SnSiO4 (space group Pmn21), (100) surface, 7.5 Å film
functional: PBE+D3(BJ)
remark: doubtful: the cell's symmetry or starting geometry may have kept it from a lower structure
electron affinity χ: 6.03 eV

VNbSe₅ (vanadium niobium selenide) (space group P2/m)
functional: GGA-PBEsol
mean interatomic distance between vanadium and its 5 nearest neighbouring atoms: 2.358 Å

ordered Ge₀.₆₂₅Si₀.₃₇₅ (space group Cm), Al replacing Si (site 3 of 3), 1 in 12
functional: PW91
calculated widest gap in the density of states around EF: 0.469 eV
calculated ε(lowest unoccupied) − ε(highest occupied): 0.000 eV

ordered SnAs₀.₇₅P₀.₂₅ (space group Pm3̄m), Te replacing P, 1 in 4
functional: GGA-PBE
average DOS within approximately ±0.4 eV of the Fermi level: 0.380 states/eV per atom

KNaLi₂Se₂ (potassium sodium lithium selenide) (space group P4mm)
functional: AM05
calculated widest gap in the density of states around EF: 2.176 eV
calculated ε(lowest unoccupied) − ε(highest occupied): 2.176 eV

Mg3PAs (space group Pm), Al substituting for Mg (site 2 of 3), 1 in 18
functional: SCAN
remark: doubtful: it includes the strain energy of another functional's geometry
ΔE_sub: 1.28 eV

TiCrP (titanium chromium phosphide) (space group P6̄2m), (101̄0) surface, 22.2 Å film
functional: GGA-PBE
remark: doubtful
work function Φ: 4.01 eV

ferrite (iron), (001) surface, 4.2 Å film
functional: GGA-PBE
mean distance to the closest neighbouring atom: 2.456 Å
film thickness measured between the outermost atomic centers: 2.824 Å
minimum interatomic distance: 2.456 Å

niobium oxide diiodide (space group C2), 2D sheet, 2 layers
functional: r2SCAN+rVV10
electron affinity χ: 4.40 eV

SnSi₅C₆ (space group P3m1), neutral interstitial C, 36-atom cell
functional: RPBE+D3
total magnetic moment per cell: 2 Bohr magnetons
highest spin magnetic moment among all atomic sites: 0.243 Bohr magnetons

In₅GaSe₆ (indium gallium selenide), neutral Ga on the Se site (site 5 of 6) in a sheet, 36-atom cell, from the pure elements
functional: PET-OMat-S (machine-learned potential)
formation enthalpy: 2.79 eV

ordered Zr₀.₂₅Hf₀.₇₅O₂ (space group P2/m), N replacing O (site 3 of 4), 1 in 16
functional: GGA-PBE
calculated widest gap in the density of states around EF: 2.416 eV
calculated ε(lowest unoccupied) − ε(highest occupied): 0.526 eV